First-principles data

Calculations on W at the Σ3 (112)[11̄0] symmetric tilt grain boundary (coherent twin) in bcc Mo (solute coverage 1.37 atoms/nm²) with GGA-PBEsol (remark: the same calculation in r2SCAN missed its lab check; the solute's site lies off the boundary plane) yield a lowest segregation energy E_seg,min with respect to the most stable solute site in bulk Mo (negative if bound) of 0.01 eV.